cubic Co1 Fe2 O4 [Fd3̄m] by GGA-PBE (remark: doubtful: it includes the strain energy of another functional's geometry) => formation energy per atom -1.17 eV per atom [measured: formation enthalpy -1088.7 kJ/mol (cubic, 298 K)]
monoclinic Al1 N4 Sc3 [C2/m] by GGA-PBEsol => formation energy per atom -1.86 eV per atom
tetragonal Ag1 Na1 Sc2 Se4 [P4/mmm] by GGA-PBEsol => formation energy per atom -1.18 eV per atom
monoclinic Li1 S2 Sb1 [C2/c] by GGA-PBEsol => formation energy per atom -0.73 eV per atom
orthorhombic Al2 Bi1 Ga2 Sb3 [Pmm2] by GGA-PBEsol => formation energy per atom -0.06 eV per atom
L12 Fe₃Pt [Pm3̄m] by vdW-DF-cx (remark: doubtful: it includes the strain energy of another functional's geometry) => formation energy per atom -0.03 eV per atom
Sc5Al3N8 [Cmm2] by AM05 (remark: doubtful: it includes the strain energy of another functional's geometry) => formation energy per atom -1.60 eV per atom
orthorhombic Fe1 Mn1 Ni3 Pd1 Pt2 [Amm2] by GGA-PBE => formation energy per atom -0.20 eV per atom
Mg3Cd2Be3S8 [Cmm2] by PET-OMat-S (machine-learned potential) => formation energy per atom -1.02 eV per atom
Pt2 S1 Se7 Sn2, 2D sheet by r²SCAN (remark: doubtful: it includes the strain energy of another functional's geometry) => formation energy per atom -0.44 eV per atom
trigonal Cd1 S3 Si1 [P3m1] by PBE+D3(BJ) => formation energy per atom -0.37 eV per atom
orthorhombic Ni3 Ta1 [Pmmn] by PET-OMat-S (machine-learned potential) => formation energy per atom -0.36 eV per atom
monoclinic Co1 Ni1 Si8 V2 [C2/m] by MS2 (remark: doubtful: it includes the strain energy of another functional's geometry) => formation energy per atom -0.09 eV per atom
tetragonal As2 Cu1 Y1 [P4/nmm] by r²SCAN => formation energy per atom -0.95 eV per atom
monoclinic S6 Sn2 Ti1 [C2/m] by r2SCAN+D3(BJ) => formation energy per atom -0.86 eV per atom
monoclinic Li1 Na1 O4 [P2/m] by MACE-MPA-0 (machine-learned potential) => formation energy per atom -1.03 eV per atom
Hf2ZrTiN4Br4 [Fmm2] by rev-vdW-DF2 (remark: doubtful: it includes the strain energy of another functional's geometry) => formation energy per atom -1.88 eV per atom
CdCl2-type MgCl₂ by PBE+D3(BJ) => formation energy per atom -2.01 eV per atom [measured: formation enthalpy -644 kJ/mol (298 K)]
rutile CrO₂ by GGA-PBEsol => formation energy per atom -1.99 eV per atom [measured: formation enthalpy -582.8 kJ/mol (298 K)]
monoclinic N4 Si1 Sn1 Zn2 [Pc] by PET-OMAD-S (machine-learned potential) => formation energy per atom -0.46 eV per atom
hexagonal Hf1 O9 Pb1 Si3 [P6̄c2] by LDA (remark: doubtful: it includes the strain energy of another functional's geometry) => formation energy per atom -3.06 eV per atom
orthorhombic Al1 Ga1 N1 P1 [Pmn2₁] by GGA-PBEsol => formation energy per atom -0.47 eV per atom
HfO2 [Pca21] by LDA (remark: doubtful: it includes the strain energy of another functional's geometry) => formation energy per atom -3.96 eV per atom [measured: HfO2 (monoclinic, P21/c): formation enthalpy -1117.6 kJ/mol (298 K, combustion calorimetry)]
orthorhombic Ge6 Nb1 Ta2 [C222] by GGA-PBE => formation energy per atom -0.28 eV per atom
trigonal Mg1 O2 Zn1 [P3m1] by GGA-PBEsol => formation energy per atom -2.10 eV per atom
orthorhombic Ge1 Ni1 Pt1 Si1 [Pmn2₁] by PET-OMat-S (machine-learned potential) => formation energy per atom -0.44 eV per atom
Re3MoS5Se3 [Pm] by BLYP (remark: doubtful: it includes the strain energy of another functional's geometry) => formation energy per atom -0.27 eV per atom
SnSb2Se2Te2 [R3m], sheet, 1 layer by LDA => formation energy per atom -0.20 eV per atom
Mn2AlSb [P21] by GGA-PBE => formation energy per atom -0.01 eV per atom
tetragonal Pb1 Se5 Sn4 [I4/mmm] by GGA-PBE (remark: doubtful: it includes the strain energy of another functional's geometry) => formation energy per atom -0.44 eV per atom
theta-Al₂O₃ by GGA-PBEsol (remark: doubtful: it includes the strain energy of another functional's geometry) => formation energy per atom -3.07 eV per atom [measured: Al2O3 (α (corundum), R-3c): formation enthalpy -1669.8 kJ/mol, or -3.4612 eV/atom (298 K)]
Cd2 Cl8 Mg1 Zn1, 2D sheet by PET-OMat-S (machine-learned potential) => formation energy per atom -1.46 eV per atom